Computed values

compound & case & theory & QTAIM charge of a single Hf atom 4.3 Å away from the defect centre [e] & QTAIM charge of a single O atom 4.8 Å away from the defect centre [e] \\
\hline
baddeleyite-type hafnium(IV) oxide & Zr_Hf-Mg_Hf complex, defect charge of 0 & r²SCAN & 2.65 & -1.31 \\